Formula; Symmetry; Theory; Result
monoclinic LaGaSe2; Cm; r2SCAN+rVV10; "elastic modulus c11 99.3 GPa; elastic modulus c12 41.7 GPa; elastic modulus c13 37.5 GPa; elastic modulus c22 97.7 GPa; elastic modulus c23 37.2 GPa; elastic modulus c33 137 GPa"
monoclinic CaTeO3; P2_1/c; r2SCAN; "elastic modulus c44 24.7 GPa; elastic modulus c55 18.9 GPa; elastic modulus c66 16.0 GPa; elastic modulus c15 -4.0 GPa; elastic modulus c25 6.4 GPa; elastic modulus c35 -9.9 GPa"